a mean-field microkinetic model on r2SCAN+rVV10//rev-vdW-DF2 (worse than guessing on published processes) run on thermal ALD of Ru on Ru(0001) from Ru3(CO)12, then O2, then NH3, doses: 10 Pa for 2 s then 100 Pa for 10 s then 100 Pa for 10 s, with 5 s purges (remark: this model missed its lab check; the model has no sink for the precursor's carbon, so any that stays limits growth; unlimited, CVD-like growth from an endless supply of gas) finished: net GPC (Ru, 200 °C) = 89 atoms/nm²
r2SCAN+rVV10 run on a free-standing (100) film of 2 cation layers cut from β (C2/m) Ga2O3, indexed on a 12.2 × 3.0 × 5.8 Å cell, bare (remark: not checked against measurements; the k-mesh can miss a band edge) finished: EA (bulk band edge, mean of both faces) = 4.46 eV
r2SCAN meta-GGA run on wurtzite gallium nitride, complex formed by substitutional Li on the Ga site and a F interstitial defect (Li_Ga–F_i), energetically preferred configuration in each charge state (remark: not checked against measurements) finished: lowest principal value of the force dipole tensor at defect charge q = -2, Fermi level at the top of the valence band (positive when it dilates the crystal) = 7.9 eV, elastic dipole tensor, middle principal component, q = -2, EF at VBM, positive if the defect expands the lattice = 10.1 eV, largest principal value of the elastic dipole tensor in charge state -2 with the Fermi level at the VBM (positive for lattice expansion) = 19.1 eV
binary-encounter-Bethe (BEB) theory on Hartree-Fock orbitals with an ωB97M-V threshold run on gaseous GaMe(Me-amd), name: (N,N'-dimethylacetamidinato)(methyl)gallium (remark: not checked against measurements) finished: total electron impact ionisation cross-section at 8 eV = 0.391 Å², total electron impact ionisation cross-section at 10 eV = 0.977 Å², total electron impact ionisation cross-section at 12 eV = 1.77 Å², total electron impact ionisation cross-section at 15 eV = 3.38 Å², total electron impact ionisation cross-section at 20 eV = 7.42 Å², total electron impact ionisation cross-section at 30 eV = 13.5 Å²
HSE06 hybrid DFT run on boron replacing a dangling-bond silicon atom back-bonded to three oxygen atoms close to the interface of SiO2 with the polar surfaces of 4H-SiC, depth 4.6 Å from interface 1 into amorphous SiO2, 4H-SiC Si face (0001) (remark: one site in one model; not checked against measurements) finished: passivation reaction energy (negative if exothermic) exchanging atoms with α-rhombohedral B and Si (Fermi level at mid-gap of 4H-SiC) = -0.99 eV
PBEsol at r2SCAN's lattice run on HfO2 [Pca21], N on O's site next to Sr on Hf's site, charge 0, at a 3-fold site of O, C1 symmetry, local vibrational mode: the only one, mainly a stretch of O-N (remark: its lab check passed, but had no case like this) finished: mode frequency (harmonic) = 1006 cm^-1
transition-state theory on r2SCAN-D4//PBE0-D3(BJ) run on the gas-phase reaction BH2(OEt) → BH + EtOH (remark: not checked against measurements; the saddle lies below the separated products; the program warned about an electronic state) finished: log10 of the high-pressure-limit rate constant in s⁻¹ at 200 °C = -40.1, log10 of the high-pressure-limit rate constant in s⁻¹ at 300 °C = -30.0, log10 of the high-pressure-limit rate constant in s⁻¹ at 400 °C = -23.0
B2GP-PLYP-D3(BJ)//ωB97X-D3(BJ) run on gaseous ZrF4(OH2), name: aquatetrafluorozirconium (remark: not checked against measurements) finished: vertical ionization energy = 14.20 eV, EA_v = 0.10 eV, EA_ad (anion is a loosely bound fragment complex) = 0.31 eV, negative-ion vertical detachment energy (ion made up of loosely held fragments) = 2.34 eV